Compound, Case, Method, Remark, Harmonic wavenumber of the lowest mode in the band [cm^-1], Harmonic wavenumber of the highest mode in the band [cm^-1], Harmonic wavenumber for polarization perpendicular to the surface [cm^-1], Harmonic wavenumber for an electric field parallel to the surface [cm^-1]
α-cristobalite SiO2(101) with 4.9 single silanols per nm², "band of the bend of OH bonded to Hf and Si (mixed with the Si-O stretch of OH bonded to Si; bend of OH bonded to Si; 2 modes per cell) at the reacting site before the step Hf-O-H* + SiH3(NiPr2) → Hf-O-SiH3* + HNiPr2 (earlier: HfCl4 binds at O-H and loses Cl as HCl, then H2O replaces the grafted group's Cl with OH, releasing HCl (three times)), 1.6 nm² cell", r²SCAN+rVV10, such values missed their lab check in r2SCAN+rVV10, 996, 1015, 996, 1005